Calculated properties

A (010) slab of HfTaSi (space group Amm2) (7.1 Å thick) was studied in PBE, where its density of states within about 0.2 eV of the Fermi level equals 0.857 states/eV per atom.
Within PBE, a (10-10) slab of SnSiC2 (space group P6_3mc) (5.8 Å thick) is found to have a surface energy of 1.5 J/m2.
Within LDA, an isolated sheet of MnBiInTe4 (space group R3m) (2 ML) is found to have a calculated band gap of 0.0 eV.
A (100) slab of LiMnAs (space group P4/nmm) (5.7 Å thick) was studied in PET-OMat-S (machine-learned potential) (remark: not the ground state), where its surface energy equals 0.7 J/m2.
Sn substituting for Ge in Y2Ge2Te5 (space group P-3m1) (1 in 8) was studied in r²SCAN (remark: doubtful: it includes the strain energy of another functional's geometry), where its substitution energy equals -0.5 eV.
A neutral Si vacancy in WMoCSi (space group P3m1) (36-atom cell) was studied in vdW-DF-cx, where its density of states within about 0.4 eV of the Fermi level equals 0.504 states/eV per atom.
Within PBE, In2CS (space group R3m) (remark: without LO-TO splitting) is found to have a top optical phonon of 510 cm-1.
Within PBE0@PBE, a (10-10) slab of cesium calcium bromide (space group P6_3/mmc) (13.4 Å thick) is found to have an electron affinity of 0.8 eV.
Within PBE, a (0001) slab of hexagonal germanium dioxide (9.6 Å thick) is found to have an ionization energy of 8.3 eV.
Within r²SCAN, a neutral C interstitial in HfZn2Ge (space group P4/mmm) (32-atom cell, from the pure elements) (remark: doubtful) is found to have a defect formation energy of 0.8 eV.
Neutral C(Si) (3-fold site) in Si2CGe (space group P3m1) (36-atom host supercell, chemical potentials taken from the elemental phases) was studied in rev-vdW-DF2 (remark: doubtful: it includes the strain energy of another functional's geometry), where its defect formation energy equals 4.7 eV.
Within PBE, neutral Va(N) (site 5 of 5) in Ga4Al2N5P (space group P3m1) (calculated in a cell of 36 atoms) is found to have a density of states within about 0.4 eV of the Fermi level of 0.150 states/eV per atom.
A (110) slab of zinc-blende boron phosphide (space group F-43m) (4.8 Å thick) was studied in LDA (VWN), where its calculated band gap equals 0.0 eV. In experiments on bulk BP (zinc blende, F-43m), the band gap is 2.0 eV.
The (010) surface of W2GeSi3 (space group Amm2) (6.9 Å film) was studied in PET-MAD-S 1.6 (machine-learned potential), where its surface energy equals 2.0 J/m2.
Neutral Va(Cu) in Cu2GaAlO4 (space group P-3m1) (32-atom host supercell, chemical potentials taken from the elemental phases) was studied in PBE, where its defect formation energy equals 1.0 eV.
Within PET-OMat-S (machine-learned potential), a (010) slab of MnFe3 (space group C2/m) (6.0 Å thick) is found to have a surface energy of 2.6 J/m2.